InGaZnO4 quenched into the amorphous state at 3 K ps⁻¹, Ga atom (bonded to 4 O; 2.89 Å from the defect) at an O vacancy holding one H (charge -1; as H on metal; the missing O was bonded to 3 In; nearest metals In at 1.6 Å, In at 2.1 Å, In at 2.2 Å, Ga at 2.9 Å and Ga at 3.5 Å) by DFT (r2SCAN) (remark: such values missed their lab check; a learned potential made the glass; metals trap two of the electrons, and in HSE06 such forms are almost never as stable as charge +1) -> quadrupole coupling C_Q of ⁷¹Ga 10.0 MHz, field-gradient asymmetry η 0.37